Crystal & Case & Theory & Remark & Conduction band minimum below the vacuum level [eV] \\
\hline
CdBrI & sheet, +1.6% biaxial strain in its plane & PBE & doubtful & 4.20 \\
WTeSe & sheet, in-plane ε_xx = ε_yy = +0.75% & PBE & - & 3.62 \\
moly disulfide & sheet & PBEsol & - & 4.13 \\
Mo3SSe3Te2 & sheet, in-plane ε_xx = ε_yy = +0.5% & PBEsol & doubtful & 3.92 \\
Pb2SSe & sheet, +2% uniaxial strain in its plane, at right angles to a shortest lattice vector, other dimensions held & LDA & doubtful & 3.38 \\
WSe2 & sheet, on the lattice of WS2 & PBEsol & - & 3.57 \\
BiSbTe3 & sheet, +3.2% biaxial strain in its plane & r2SCAN+rVV10 & - & 4.72 \\
plumbous oxide & sheet, lattice fixed to that of SnO & PBE & - & 1.84 \\
stannic selenide & sheet & PBE & - & 5.48 \\
InGaS2 & sheet, on the lattice of InGaSe2 & r2SCAN+rVV10 & doubtful & 4.79 \\
HfPt2SSe5 & sheet, uniaxial strain ε_xx = +2%, x ∥ shortest lattice vector & PBE & doubtful & 4.75 \\
NiPtO4 (nickel platinum oxide) & sheet, in-plane ε_xx = ε_yy = +1% & PBE & - & 6.99 \\
Al2InGaTeSe3 & sheet, in-plane ε_xx = ε_yy = -1% & PBE & doubtful & 3.91 \\
AuGaBr4 (gold gallium bromide) & sheet & revTPSS & - & 4.70 \\
Mg2SnSe6S & sheet & PW91 & doubtful & 4.79 \\
InCl3 & sheet & r²SCAN & - & 3.96 \\
indium(II) sulfide & sheet, uniaxial strain of -0.75% in the sheet plane, transverse to the shortest primitive vector & HSE06@PBE & - & 4.41 \\
ScSb3Se2Te4 & sheet, uniaxial strain of +4.8% in the sheet plane, transverse to the shortest primitive vector & HSE06 & doubtful & 4.12 \\
Cd2SSe & sheet, on the lattice of Sn2SSe & HSE06 & - & 4.57 \\
Hf3S4Se2 & sheet, in-plane ε_xx = ε_yy = -1.5% & PBE & - & 5.09 \\
MoSeTe & sheet & PBEsol & doubtful & 4.06 \\
NbReS4 (niobium rhenium sulfide) & sheet, in-plane ε_xx = ε_yy = +0.8% & PBE & - & 4.59 \\
MgCdCl4 (magnesium cadmium chloride) & sheet & vdW-DF & - & 3.83 \\
Ga4SeS3 & sheet, -1.6% uniaxial strain in its plane, at right angles to a shortest lattice vector & PBEsol & doubtful & 3.76 \\
AgP2BiS6 & sheet & PW91 & doubtful & 4.24 \\
bismuth thiobromide & sheet, in-plane ε_xx = ε_yy = +1.5% & PBE & - & 5.13 \\
ZrS2 & sheet, -0.75% uniaxial strain along a shortest lattice vector & PBE & - & 5.29 \\
zirconium(IV) selenide & sheet, lattice fixed to that of ZrS2 & optB88-vdW & - & 5.39 \\
WMoS2Se2 & sheet & PBEsol+SOC & - & 4.04 \\
plumbous bromide & sheet & HSE06@PBE & - & 3.92 \\
cobaltous bromide & sheet, uniaxial strain ε_xx = +1.6%, x ∥ shortest lattice vector & revPBE & - & 5.49 \\
MnCl2 & sheet, on the lattice of MgCl2 & WC & - & 4.43 \\